{"compound": "α-cristobalite SiO₂(101) slab bearing 4.9 single silanols (≡Si-OH) per square nanometer of surface", "system": "gain peak (mostly the symmetric N-H stretch of NH2 bonded to Hf) in the infrared difference spectrum (after less before, reacting groups only, field normal to the surface, 20 cm-1 line width) of the step O-HfCl3* + NH3 → O-HfCl2(NH2)* + HCl (earlier: HfCl4 binds at O-H and loses Cl as HCl), 1.6 nm² cell", "method": "r2SCAN+rVV10", "remark": "not checked against measurements; the product may have lower forms", "IR band strength gained per cell, quoted for a single line with the same peak height [km/mol]": 1.6}
{"compound": "chlorine-exchanged hydroxylated α-Al₂O₃(0001) (15.3 bridging OH nm⁻², 15.3 nm⁻² of them replaced by Cl)", "system": "reaction OH(surface) + 1/2 Cl2(g) → Cl(surface) + 1/2 O2(g) + 1/2 H2(g), 1.37 nm² cell", "method": "r2SCAN+rVV10", "remark": "not checked against measurements; a rebuilt layer, which a real surface needn't reach", "integral reaction energy at this coverage, averaged from zero coverage [eV]": 2.14}
{"compound": "bare Ru(0001) surface", "system": "reaction HfCp2Cl2 → C10H9Cl2Hf* + H* (by C-H scission; HfCp2Cl2 = dichlorobis(cyclopentadienyl)hafnium) at a full inhibitor layer of bis(dimethylamino)dimethylsilane (bound by SiMe2(NMe2)2 → SiC6H17N2* + ½ H2; 1.9 per nm²), 1.57 nm² cell, gas at 10 Pa", "method": "transition-state theory on r2SCAN+rVV10", "remark": "not checked against measurements; an unconfirmed saddle; the inhibitors move aside, over an unknown barrier; with estimated vibrations", "Arrhenius activation energy E_a with the adsorbed state as initial state, T = 250 °C [eV]": 1.20, "log10 of the prefactor of the reaction from the adsorbed state in s⁻¹ at 250 °C": 12.2, "log k (base 10, k in s⁻¹) for the surface reaction from the adsorbed state at 250 °C": 0.6, "log10 of the rate constant of the reverse reaction in s⁻¹ at 250 °C": 4.8, "log10 of the reactive sticking probability at 250 °C": -11.8}
{"compound": "WSi2", "space_group": "I4/mmm", "system": "Ge on Si's site", "method": "RPBE", "remark": "not checked against measurements", "formation energy above that of the most favorable Ge site, at the W-rich extreme where the formation energy of a native defect falls to zero [eV]": 0.00, "formation energy above that of the most favorable Ge site, at the Si-rich extreme where the formation energy of a native defect falls to zero [eV]": 0.00, "formation energy above that of the most favorable Ge site, for chemical potentials at the middle of their allowed range [eV]": 0.00}
{"compound": "binding of H₂P₂O₇²⁻ to [Cu(H₂O)₆]²⁺ yielding [Cu(H₂P₂O₇)(H₂O)₅] + H₂O in aqueous solution", "system": "ligand, in any protonation state: pyrophosphate", "method": "PBE0-D3(BJ)/SMD//B3LYP-D4 with no outer waters", "remark": "the same calculation in ωB97M-V/SMD missed its lab check; the method's mean absolute error on like measurements is 8.8 log units", "log₁₀ K_bind (25 °C)": 13.4}
{"compound": "gas-phase reaction HfBr4 + HF → HfFBr3 + HBr", "method": "r2SCAN-D4//PBE0-D3(BJ)", "remark": "not checked against measurements; the barrier from the reactants' complex may be much higher", "one-step activation enthalpy at 298 K relative to the separated reactants [kJ/mol]": -8.1}
{"compound": "bare RuAl(110) surface", "system": "C atom (bonded to N and 2 C; C-N 1.35 Å, C-C 1.41 to 1.43 Å) of intact adsorbed benzotriazole, coverage 1.00 per nm²", "method": "RPBE ΔSCF on r2SCAN+rVV10 geometries", "remark": "not checked against measurements", "core-level C 1s binding-energy shift (relative to C bonded to N and 2 C in gaseous benzotriazole, 1.36, 1.39 and 1.41 Å from its heavy neighbours, after adding the adsorbate-free surface's work function) [eV]": -1.67}
{"compound": "w-AlN", "system": "Fe atom occupying an Al lattice site, charge +1, 4 unpaired electrons, no free-carrier scattering, 1e20 defects/cm³, averaged over directions", "method": "r2SCAN + T-matrix and Boltzmann transport", "remark": "this method missed its lab check on dopants that give free carriers; the defect's scattering is probably a little low; leaves out scattering by the defect's spin or reorientation; sensitive to a small gap between the defect's levels", "κ_ph at room temperature for a 20 nm phonon-boundary scattering length [W/m-K]": 27.7, "κ_ph at room temperature for a 100 nm phonon-boundary scattering length [W/m-K]": 55.4, "κ_ph at room temperature for a 1000 nm phonon-boundary scattering length [W/m-K]": 92.7}
{"compound": "a-Ta₂O₅ with an OH site density of 4.7 sites/nm²", "system": "reaction O-[C3H9Si]* + Ru(EtCp)2 → O-Ru(EtCp)* + [C3H9Si]EtCp (Ru(EtCp)2 = bis(ethylcyclopentadienyl)ruthenium) at a full inhibitor layer of (dimethylamino)trimethylsilane (bound by SiMe3(NMe2) + H* → SiC3H9* + C2H7N; 3.9 per nm²), 1.27 nm² cell, gas at 10 Pa", "method": "transition-state theory on optB88-vdW//r2SCAN+rVV10", "remark": "not checked against measurements; crowded by its periodic images; from a constrained structure, not a true saddle; one patch of a glass that a learned potential made; the final products' energy is unknown; the slab has a lower form; with estimated vibrations", "log10 of the net rate per site in s⁻¹ at 150 °C, for this reaction in the absence of competing ones": -69.2, "log10 of the net rate per site in s⁻¹ at 250 °C, for this reaction in the absence of competing ones": -56.4, "log10 of the net rate per site in s⁻¹ at 350 °C, for this reaction in the absence of competing ones": -47.7}
{"compound": "SiCl₂OCH₃ adsorbate on TaSi₂(10-12), Si-terminated", "method": "rev-vdW-DF2", "r_max(Si–Cl), adsorbate-internal bonds [Å]": 2.10}
{"compound": "amorphous phase of In-Ga-Zn-O with 3:1:1 cation stoichiometry", "system": "O atom (neighbours Ga at 1.83 Å (which has 4 O), Zn at 2.05 Å (4 O), In at 2.15 Å (6 O); H at 2.27 Å; 2.27 Å from the defect) at interstitial H (charge 0; as H on metal; nearest metals In at 1.9 Å, Ga at 2.0 Å, Zn at 2.4 Å, In at 3.5 Å and Zn at 3.6 Å)", "method": "HSE06 on r2SCAN geometries", "remark": "a learned potential made the glass; the structure isn't a minimum in HSE06; this form is never the stable one in HSE06", "isotropic hyperfine interaction constant of the ¹⁷O nucleus [MHz]": -17.1, "principal value of A(¹⁷O) with the smallest magnitude [MHz]": -3.9, "¹⁷O hyperfine tensor eigenvalue of second-largest magnitude [MHz]": -4.3, "largest-magnitude ¹⁷O A-tensor principal component [MHz]": -43.1}
{"compound": "gas-phase dissociation AcOEt → CH3CH2OCO + CH3", "system": "parent molecule: ethyl acetate", "method": "r2SCAN-D4//ωB97X-D3(BJ)", "remark": "not checked against measurements", "bond dissociation energy D_0 [eV]": 3.69}